First-principles data

Formula & Space group & Case & Theory & Remark & Result \\
\hline
reaction C2* → 2 C* on Al/Cu-terminated η2-CuAl(001) (axes b < c < a) & - & - & harmonic transition-state theory on rev-vdW-DF2 & this method missed its lab check on barriers; the surface itself rearranges & log10 of the forward rate constant in s⁻¹ (200 °C) -14.0; log10 of the forward rate constant in s⁻¹ (300 °C) -9.3; log10 of the forward rate constant in s⁻¹ (400 °C) -6.0; log10 of the backward rate constant in s⁻¹ (300 °C, per site at unit coverages) -2.9 \\
interstitially dissolved hydrogen just under the stepped (211) face of iridium & - & 11 H adatoms per cell (15.1 nm⁻²), the most weakly bound one moved to its preferred subsurface site no deeper than 2.15 Å while the rest remain adsorbed & rev-vdW-DF2 & - & vibrational frequency of H in the fixed host (lowest of three modes) 689 cm⁻¹; vibrational frequency of H in the fixed host (middle of three modes) 1053 cm⁻¹; vibrational frequency of H in the fixed host (highest of three modes) 1108 cm⁻¹ \\
monoclinic hafnium dioxide & P2$_1$/c & defect pair of sulfur substituting for oxygen and titanium substituting for hafnium, charge -1, spin 1/2, on the O site with 3 Hf at a mean 2.08 Å, about C1 symmetry, nucleus: O with 3 Hf at 2.04 to 2.12 Å, 2.97 Å from the atom with the most spin & DD-PBE0 on HSE06 geometries & - & isotropic ¹⁷O hyperfine coupling a -6.62 MHz; axial ¹⁷O hyperfine coupling b (A∥ = a + 2b) -1.52 MHz; quadrupole coupling eQVzz/h of ¹⁷O 2.58 MHz; net spin on the atom (in its Voronoi cell) 0.012 electrons \\
zinc-blende AlP & F-43m & interstitial Pd & DD-RSH-CAM & a lower state may be missing; a further charge may be stable; this method missed its lab check & lowest stable charge 0.00 e \\
amorphous In-Ga-Zn-O (In:Ga:Zn = 4:1:1) & - & In atom (with a share of the trapped electrons; neighbours O at 2.10, 2.13 and 2.14 Å; nearest metal In at 2.74 Å; 3.69 Å from the defect) at interstitial H (charge -1; as a hydroxyl; nearest metals Zn at 2.5 Å, In at 2.5 Å, In at 2.7 Å, In at 2.8 Å and In at 3.0 Å) & r2SCAN & such values missed their lab check, which had only other elements; a learned potential made the glass; metals trap two of the electrons, and in HSE06 such forms are almost never as stable as charge +1; includes a lasting rearrangement of the glass & quadrupole coupling C_Q of ¹¹⁵In -307 MHz; field-gradient asymmetry η 0.74 \\
amorphous InGaZnO4 (cooled at 270 K/ps) & - & O atom (bonded to 2 In, 1 Ga and 1 Zn; to 1 In, 1 Ga and 1 Zn without the defect; 3.84 Å from the defect) at interstitial H (charge -1; as a hydroxyl; nearest metals Zn at 2.3 Å, Zn at 2.4 Å, In at 3.0 Å, Ga at 3.0 Å and In at 3.0 Å) & r2SCAN & not checked against measurements; a learned potential made the glass; metals trap two of the electrons, and in HSE06 such forms are almost never as stable as charge +1; without the cell's charged background, about 0.2 eV higher per unit of positive charge; with the core hole its sign may differ & initial-state O 1s binding-energy shift (relative to its element's mean in the defect-free film) -0.44 eV; initial-state O 1s binding-energy shift (relative to the same atom without the defect) 0.19 eV \\
monoclinic arsenic(III) telluride & - & lithium substituting for arsenic, Wyckoff 4i, first shell of 3 Te, mean neighbour distance 2.67 Å, at the chemical-potential limit most favourable to the defect (Li: -1.77 eV, As: -0.02 eV, zero = pure element) & r2SCAN+rVV10 with HSE06 band edges & not checked against measurements & formation energy with Fermi level at valence band top (charge 0) 1.02 eV; formation energy with Fermi level at valence band top (charge -2) 1.31 eV; formation energy with Fermi level in mid gap 0.55 eV \\
bare, unpassivated amorphous Al$_2$O$_3$ & - & surface Al atom (bonded to 3 O, and to O of the adsorbate; 0.6 Å below the adsorbate-free surface's top heavy atom) beside reacted MeOH (split into CH3O (on Al) and H (on O)), surface concentration Γ = 0.90 nm⁻² & r2SCAN+rVV10 & one small patch, and a learned potential made the glass; other products may be lower & shortest bond length Al-O 1.68 Å; longest bond length Al-O 1.89 Å; bond length Al-O (to the adsorbate) 1.73 Å \\